Calculations on the reaction MoF5* + AlH2* → MoF4* + AlH2F* on Mo(110) with RPBE//rev-vdW-DF2 yield a ΔE‡ from the separately adsorbed reactants of 0.74 eV.
Calculations on the reaction CH2CHCO* + O* → CH2CCO* + OH* on Rh(111) with rev-vdW-DF2 (remark: this method missed its lab check) yield a ΔE‡ from the separately adsorbed reactants of 1.66 eV.
Calculations on the reaction dmbd* + O* → CH3C(CH)C(CH2)CH3* + OH* on Ru(10-11) (dmbd: 2,3-dimethylbutadiene) with rev-vdW-DF2 (remark: this method missed its lab check) yield a ΔE‡ from the separately adsorbed reactants of 1.20 eV.
With rev-vdW-DF2, we obtain for the reaction Ir(MeCp)(chd)* + O* → Ir(cyclo[C(CH2)CHCHCHCH])(chd)* + OH* on Ir(211) (chd: 1,3-cyclohexadiene) (remark: this method missed its lab check) a ΔE‡ from the separately adsorbed reactants of 2.18 eV.